Computed values

| Formula | Symmetry | Theory | Result |
|---|---|---|---|
| AlIn4Sb3As2 | R3m | r²SCAN | mass density 5.313 g/cm³; mean NN distance 2.666 Å; cell parameter a 4.458 Å; lattice constant c 54.56 Å; mean In-site bond distance (CN = 4) 2.752 Å |
| trigonal WSn3S2Se6 | P3m1, No. 156 | r2SCAN+rVV10 | mass density 6.170 g/cm³; mean NN distance 2.624 Å; cell parameter a 3.690 Å; lattice constant c 24.60 Å; mean W-site bond distance (CN = 6) 2.550 Å |
| Ba4Cu | Fdd2 | r²SCAN | mass density 3.676 g/cm³; mean NN distance 3.204 Å; cell parameter a 15.15 Å; lattice parameter b 15.77 Å; lattice constant c 9.270 Å; mean Cu-site bond distance (CN = 6) 3.225 Å |
| cubic UPt4Sn | F-43m, No. 216 | GGA-PBEsol | mass density 17.57 g/cm³; mean NN distance 2.822 Å; cell parameter a 7.547 Å; mean Pt-site bond distance (CN = 6) 2.668 Å |